Task: estimate the hybrid DFT (HSE06) result for the TiMo2NbC4(010) surface in C2/m, no. 12 (4.6 Å film).
Answer: N(E) within ~0.2 eV of E_F 0.300 states/eV per atom

Task: estimate the PBEsol+U result for MnHfF6 in R-3, no. 148.
Answer: magnetic moment 0.62 μ_B/atom

Q: What does DFT-LDA give for a neutral Y vacancy defect in Y2Sc2GaN5 in R-3m, no. 166 (30-atom cell) (remark: doubtful: the moment doesn't fit the electron count, so bands are partly filled on this k-mesh)?
A: The total spin moment per cell is 1.76 μ_B and the maximum atom-resolved spin moment is 0.326 μ_B.

Q: What does DFT (PBEsol) give for a (001) thin film of InI2 (about 11 Å thick)?
A: The conduction band minimum below the vacuum level is 4.21 eV.

Q: What does hybrid DFT (HSE06) give for a neutral Bi vacancy defect in Mg3Rh3Bi in R-3m, no. 166 (28-atom cell, from the pure elements) (remark: doubtful: it includes the strain energy of another functional's geometry)?
A: The E_form is 2.71 eV.

Task: estimate the DFT (PBEsol) result for Li2Mn3Te4 in Cm.
Answer: average distance from Li to its 6 nearest neighbors 3.000 angstrom

Q: What does vdW-DF-cx give for the (100) surface of W2Al5 in P4/mbm (13.7 Å film)?
A: The computed band-gap energy is 0.00 eV.

Q: What does r2SCAN+rVV10 give for TiNi2Si3 in I4/mmm, no. 139?
A: The N(E) within ~0.4 eV of E_F is 0.432 states/eV per atom.

Task: estimate the AM05 result for BaGa3Al4 in P4/mmm, no. 123 (remark: doubtful).
Answer: N(E) within ~0.4 eV of E_F 0.265 states/eV per atom

Task: estimate the DFT (PBEsol) result for the alpha-CuAlBr4(101) surface (10.0 Å film).
Answer: VBM depth below vacuum 5.70 eV

Q: What does PET-OMAD-S (machine-learned potential) give for a neutral Pb antisite on the Te site (site 2 of 4) in Pb3Sn3Se2Te4 in Cm, no. 8 (36-atom cell, from the pure elements)?
A: The E_form is 1.49 eV.

Task: estimate the HSE06+D3(BJ) result for a sheet of PdZrMoSe6 in Cm (1 layer) (remark: doubtful).
Answer: work function Φ 5.74 eV

Task: estimate the DFT (PBEsol) result for PtCo3Ge4 in Pm, no. 6.
Answer: ΔE_f -0.36 eV/atom

Q: What does optPBE-vdW give for a Cd dopant on a Pt site in Pt2B in P63/mmc, no. 194 (1 in 16) (remark: doubtful: it includes the strain energy of another functional's geometry)?
A: The substitutional energy is 0.05 eV.

Task: estimate the DFT (PBEsol) result for a neutral Al vacancy defect in CaAg2AlS4 in I-42m, no. 121 (32-atom cell).
Answer: N(E) within ~0.4 eV of E_F 0.333 states/eV per atom

Task: estimate the TASK result for the CdZn2SeTe2(100) surface in I-4m2, no. 119 (4.3 Å film).
Answer: VBM depth below vacuum 5.48 eV